| Compound | Space group | Theory | Least pitch of two waveguides at 1310 nm [nm] |
|---|---|---|---|
| Sr3AlAs3 | Cmce | MPB, on r²SCAN with the gap of HSE06 | 1114 |